Simulation summary

- L10 NiPt [P4/mmm]: r²SCAN density 16.06 g/cm³, energy above competing phases -14 meV/atom, cohesive energy 5.27 eV/atom, states at Fermi level 1.00 per eV per atom
- trigonal Ni9Fe2Sb [P-3m1, #164]: r²SCAN density 9.19 g/cm³, energy above competing phases 44 meV/atom, cohesive energy 4.57 eV/atom, states at Fermi level 0.68 per eV per atom
- glaserite-type Ru2NaRb3O8: r²SCAN density 4.03 g/cm³, energy above competing phases 1 meV/atom, cohesive energy 4.23 eV/atom
- tetragonal PbBe2SiAs4 [I-4, #82]: r²SCAN density 5.45 g/cm³, energy above competing phases 59 meV/atom, cohesive energy 3.50 eV/atom
- orthorhombic Ag5Ca2 [Ibam, #72]: revTPSS density 6.96 g/cm³, states at Fermi level 0.40 per eV per atom
- rhombohedral ScCrB2O6 [R-3, #148]: r2SCAN+U density 3.81 g/cm³, energy above competing phases 2 meV/atom
- monoclinic CdCu2SiSe3S [Cm, #8]: r²SCAN density 5.18 g/cm³, energy above competing phases 7 meV/atom, cohesive energy 3.52 eV/atom
- 4H-SiC: r²SCAN density 3.22 g/cm³, energy above competing phases -299 meV/atom, cohesive energy 6.44 eV/atom [lab value: density 3.21 g/cm³ (mixed 4H and 6H, ceramic, sintered with 1.5 wt% C added, about 0.6 wt% O in powder); SiC (phase not stated): cohesive energy 6.15 eV per atom]
- tetragonal Sc2SiSe [I4_1/amd, #141]: r²SCAN density 3.98 g/cm³, energy above competing phases 52 meV/atom, cohesive energy 5.13 eV/atom, states at Fermi level 0.15 per eV per atom
- ScIn3S6 [R3]: r2SCAN+rVV10 density 4.42 g/cm³, energy above competing phases 28 meV/atom, cohesive energy 4.15 eV/atom
- orthorhombic Rb2Te2 [Pbam, #55]: vdW-DF-cx density 4.65 g/cm³, energy above competing phases -9 meV/atom
- orthorhombic NbIBr3 [Immm, #71]: r2SCAN+rVV10 density 4.91 g/cm³, energy above competing phases 4 meV/atom, cohesive energy 3.45 eV/atom
- monoclinic VCeO4Cl [C2/m, #12]: r2SCAN+U density 4.15 g/cm³, energy above competing phases -30 meV/atom
- orthorhombic Ga2Sr2S5 [Pbca, #61]: r2SCAN+rVV10 density 3.79 g/cm³, energy above competing phases 1 meV/atom, cohesive energy 4.45 eV/atom
- orthorhombic Al10Fe2La [Cmcm, #63]: r²SCAN density 4.17 g/cm³, energy above competing phases 8 meV/atom, cohesive energy 4.07 eV/atom, states at Fermi level 0.43 per eV per atom
- Ti3InC4 [Pm-3m]: r²SCAN density 5.77 g/cm³, energy above competing phases 576 meV/atom, cohesive energy 6.02 eV/atom, states at Fermi level 0.24 per eV per atom
- trigonal Li2Cs2As [P-3m1, #164]: rev-vdW-DF2 density 3.02 g/cm³, energy above competing phases 34 meV/atom, states at Fermi level 0.36 per eV per atom
- Ca4Se3 [R-3m]: r²SCAN density 3.25 g/cm³, energy above competing phases 47 meV/atom, cohesive energy 4.22 eV/atom, states at Fermi level 0.13 per eV per atom
- monoclinic NaCuSO4F [C2/c, #15]: r2SCAN+U density 3.61 g/cm³, energy above competing phases -10 meV/atom
- AlTa3C2 MAX phase: r²SCAN density 12.45 g/cm³, energy above competing phases -15 meV/atom, cohesive energy 7.77 eV/atom, states at Fermi level 0.071 per eV per atom [lab value: density 12.2 g/cm³ (theoretical density from lattice parameters)]
- orthorhombic In2PtSr [Cmcm, #63]: r²SCAN density 8.66 g/cm³, energy above competing phases -33 meV/atom, cohesive energy 3.86 eV/atom, states at Fermi level 0.41 per eV per atom
- monoclinic Sc6AsSe5 [C2/m, #12]: r²SCAN density 4.99 g/cm³, energy above competing phases 13 meV/atom, cohesive energy 5.10 eV/atom, states at Fermi level 0.49 per eV per atom
- tetragonal MgCe4N5 [I4/m, #87]: r²SCAN density 6.99 g/cm³, energy above competing phases 68 meV/atom, cohesive energy 5.63 eV/atom, states at Fermi level 0.88 per eV per atom
- monoclinic WK2O4 [C2/m, #12]: r²SCAN density 4.24 g/cm³, energy above competing phases -105 meV/atom, cohesive energy 5.38 eV/atom [lab value: density 4.208 g/cm³ (monoclinic)]
- rhombohedral TaLiTeO6 [R3, #146]: r²SCAN density 6.71 g/cm³, energy above competing phases -18 meV/atom, cohesive energy 5.29 eV/atom
- rhombohedral CeCrB2O6 [R-3, #148]: r2SCAN+U density 4.71 g/cm³, energy above competing phases 7 meV/atom
- MgAgIn2 [P4/mmm]: r²SCAN density 7.03 g/cm³, energy above competing phases 49 meV/atom, cohesive energy 2.42 eV/atom, states at Fermi level 0.34 per eV per atom
- cubic Fe3Mo3C [Fd-3m, #227]: r²SCAN density 8.87 g/cm³, energy above competing phases 59 meV/atom, cohesive energy 5.50 eV/atom, states at Fermi level 0.79 per eV per atom
- triclinic V2Cu5O10 [P-1, #2]: r2SCAN+U density 4.88 g/cm³, energy above competing phases 12 meV/atom [lab value: V2Cu5O10 (stoiberite, P21/c): density 5 g/cm³ (synthetic, specific gravity)]
- orthorhombic InNbHf2 [Cmcm, #63]: r2SCAN+rVV10 density 11.50 g/cm³, energy above competing phases 16 meV/atom, cohesive energy 5.87 eV/atom, states at Fermi level 0.82 per eV per atom
- orthorhombic NdGeSi [Imma, #74]: r²SCAN density 6.21 g/cm³, energy above competing phases 55 meV/atom, states at Fermi level 0.35 per eV per atom
- triclinic Al6Ga2Co [P-1, #2]: r²SCAN density 4.12 g/cm³, energy above competing phases 117 meV/atom, cohesive energy 3.61 eV/atom, states at Fermi level 0.33 per eV per atom